Calculated properties

scalar-relativistic r2SCAN predicts that an isolated pair of neutral La and Re atoms (lowest electronic state found, spin-unrestricted) (remark: spin-contaminated, so the true ground state's may differ) has a net number of unpaired spins at a separation of 0.6 Å of 0.00, a net number of unpaired spins at a separation of 0.7 Å of 0.00 and a net number of unpaired spins at a separation of 0.8 Å of 0.00.

scalar-relativistic MP2 predicts that the Re–Os pair (neutral atoms, isolated) (lowest-energy spin-unrestricted solution found) (remark: less sure, as one determinant describes the pair poorly; unlike r2SCAN's) has a net number of unpaired spins at a separation of 1.8 Å of 1 and a net number of unpaired spins at a separation of 2 Å of 1.